First-principles data

We ran optB88-vdW on the (11$\bar{2}$0) surface plane of ZnSiN$_{2}$ in No. 160 (thickness t = 4.6 Å) and found that its electron affinity is 4.6 eV.